Simulation summary

Crystal, Space group, Theory, Result
Ni₉VSi₂, P4/mmm, r2SCAN, volume 10.6 Å³/atom
CrGa2Al8, C2/m, r2SCAN, resistivity times mean free path along worst axis 18.9 ×10⁻¹⁶ Ω m²